PW91 predicts that Zn2SnSiO6 (space group R3) (biaxial ε∥ = +2.4%, (0001) plane) has a me* of 0.24 m₀.